First-principles data

A Li_C center in 4H-carborundum (4H polytype, quasi-cubic (k) C site, charge -1, Li relaxed off the site, like an interstitial beside a vacancy) was studied in HSE06 (partly with r²SCAN force constants) + T-matrix (remark: not checked against measurements; the defect's scattering is probably a little low; a charged defect's resonance can depend on the cell's size; from a small supercell, whose images affect the defect strongly), where its f_res,min from the phonon scattering phase shifts, sharp or broad resonance equals 6.9 THz.

Within r²SCAN + T-matrix, S on O's site in rutile GeO2 [P42/mnm] (neutral) (remark: not checked against measurements) is found to have a f_res,min from the phonon scattering phase shifts, sharp or broad resonance of 3.1 THz.

Within HSE06 (partly with r²SCAN force constants) + T-matrix, a Hf_Mg center in rock salt magnesium monoxide (charge +2) (remark: not checked against measurements; the defect's scattering is probably a little low; a charged defect's resonance can depend on the cell's size) is found to have a f_res,min from the phonon scattering phase shifts, sharp or broad resonance of 4.0 THz.

A Mg_Sn center in rutile tin(IV) oxide [No. 136] (charge -1, 1 unpaired electron) was studied in HSE06 (partly with r²SCAN force constants) + T-matrix (remark: not checked against measurements; the defect's scattering is probably a little low; a charged defect's resonance can depend on the cell's size; leaves out scattering by the defect's spin or reorientation; the change in the bonds probably reaches beyond the atoms calculated), where its f_res,min from the phonon scattering phase shifts, sharp or broad resonance equals 3.2 THz.

O on As's site in zinc-blende AlAs [F-43m] (charge +1, O relaxed off the site) was studied in PBEsol (partly with r²SCAN force constants) + T-matrix (remark: not checked against measurements; the defect's scattering is probably a little low; a charged defect's resonance can depend on the cell's size), where its f_res,min from the phonon scattering phase shifts, sharp or broad resonance equals 4.1 THz.

Within r²SCAN + T-matrix, a Mo_Al center in wurtzite aluminium nitride [No. 186] (charge +1, 2 unpaired electrons) (remark: not checked against measurements; the defect's scattering is probably a little low; a charged defect's resonance can depend on the cell's size; leaves out scattering by the defect's spin or reorientation) is found to have a f_res,min from the phonon scattering phase shifts, sharp or broad resonance of 3.1 THz.

A La_In center in ZB indium monophosphide (neutral) was studied in HSE06 (partly with r²SCAN force constants) + T-matrix (remark: not checked against measurements; from a small supercell, whose images affect the defect strongly), where its f_res,min from the phonon scattering phase shifts, sharp or broad resonance equals 1.3 THz.

Within PBEsol (partly with r²SCAN force constants) + T-matrix, a Pt_Ge center in diamond-cubic germanium (neutral) (remark: not checked against measurements; rough, as its electronic state depends on the k-points; the host's gap nearly or wholly closes in this functional; rough, as an atom is too loosely held to be harmonic; the force constants are rough) is found to have a f_res,min from the phonon scattering phase shifts, sharp or broad resonance of 0.61 THz.